First-principles data

BrOTl (Pmmn) was studied in r2SCAN with spin–orbit coupling, where its valence-band spin-splitting energy equals 0.00 meV, its valence-band spin-splitting coefficient α equals 0.00 eV Å, its CB spin splitting equals 0.00 meV and its conduction-band spin-splitting coefficient α equals 0.00 eV Å. Ba2HfTe5Zn (Cmc21) was studied in r2SCAN with spin–orbit coupling, where its valence-band spin-splitting energy equals 7 meV, its valence-band spin-splitting coefficient α equals 0.36 eV Å, its CB spin splitting equals 0.00 meV and its conduction-band spin-splitting coefficient α equals 0.15 eV Å. AsCdCsSe3 (P21/c) was studied in r2SCAN with spin–orbit coupling, where its valence-band spin-splitting energy equals 0.00 meV, its valence-band spin-splitting coefficient α equals 0.00 eV Å, its CB spin splitting equals 0.00 meV and its conduction-band spin-splitting coefficient α equals 0.00 eV Å. Ag3F8Sb (C222) was studied in r2SCAN with spin–orbit coupling, where its valence-band spin-splitting energy equals 15 meV and its CB spin splitting equals 0.00 meV. Within r2SCAN with spin–orbit coupling, BiCl6Na2Rb (R3) is found to have a valence-band spin-splitting energy of 22 meV, a CB spin splitting of 26 meV and a conduction-band spin-splitting coefficient α of 0.16 eV Å. Within r2SCAN with spin–orbit coupling, K6S4Zn (P63mc) is found to have a valence-band spin-splitting energy of 6 meV, a valence-band spin-splitting coefficient α of 0.06 eV Å and a CB spin splitting of 0.00 meV. Within r2SCAN with spin–orbit coupling, F6In3Li (Fm-3m) is found to have a valence-band spin-splitting energy of 0.00 meV, a valence-band spin-splitting coefficient α of 0.00 eV Å, a CB spin splitting of 0.00 meV and a conduction-band spin-splitting coefficient α of 0.00 eV Å. C6H18N16O6 (P-1) was studied in r2SCAN with spin–orbit coupling, where its valence-band spin-splitting energy equals 0.00 meV, its valence-band spin-splitting coefficient α equals 0.00 eV Å, its CB spin splitting equals 0.00 meV and its conduction-band spin-splitting coefficient α equals 0.00 eV Å.